Calculated properties

* ordered In0.5Al0.5P0.5As0.5 [P3m1], +1.5% uniaxial deformation along [1-100]: HSE06 average electron effective mass 0.15 m_e
* C12H12Cl4N2Pd [P-1]: r²SCAN+rVV10 average electron effective mass 1.01 m_e
* Mg2Pb3S5 [C2/m]: mBJ average electron effective mass 0.32 m_e
* TaCa2N3 [C2/m]: PBEsol average electron effective mass 0.32 m_e
* Ge3SiC4 [P-6m2], -1% uniaxial strain along [11-20]: rev-vdW-DF2 average electron effective mass 0.36 m_e
* CdRb4As2 [R-3m], keeping the K4CdAs2 lattice: PBEsol average electron effective mass 0.24 m_e
* Pb3O4 [Pbam], under 6 GPa: HSE06 average electron effective mass 0.45 m_e
* ZnP2 [Pna21], under 10 GPa: PBEsol average electron effective mass 0.44 m_e